First-principles data

crystal; space group; case; method; remark; result
Co2Pt2Cu(110) slab; Imm2, No. 44; d_slab = 6.4 Å; HISS; doubtful: the run may have ended in a false, metastable or unconverged electronic or spin state; magnetic moment 1.03 μB per atom
CaScAu4; -; (110)-oriented film, thickness ~10 Å, Pd replacing the outermost Au atoms; HISS; doubtful; density of states within about 0.2 eV of the Fermi level 0.354 states/eV per atom
Pd3In2Sb; Cmcm, No. 63; -; PET-OMat-S (machine-learned potential); -; bulk modulus 89 GPa
VRu3Ge2(101) slab; P4/mmm, No. 123; d_slab = 5.7 Å; r2SCAN meta-GGA; -; "density of states within about 0.2 eV of the Fermi level 0.781 states/eV per atom; largest spin moment on one atom 0.000 μB"